## gaseous IrO, name: iridium monoxide
PBE0-D3(BJ)//ωB97X-D3(BJ) results
remark: not checked against measurements; a ground state's spin is unsure
ionisation energy (vertical): 9.28 eV
adiabatic ionization energy: 9.28 eV

## amorphous In-Zn oxide (In:Zn = 2:1), In atom (neighbours O at 2.11, 2.14, 2.20, 2.21, 2.22 and 2.28 Å; nearest metal In at 3.17 Å), defect-free, quenched sample 2
r²SCAN ΔSCF results
remark: not checked against measurements; a learned potential made the glass
In 3d core-level binding energy shift relative to the In average in the defect-free film: 0.04 eV